Calculations on TiO2 (structure type: anatase) (biaxially strained (101) film, ε = +3%, space group C2/m) with DFT (LDA) (remark: not checked against measurements) yield a strain energy relative to the stress-free cell of 54.8 meV per formula unit and a mean in-plane stress (positive if tensile) of 8.4 GPa.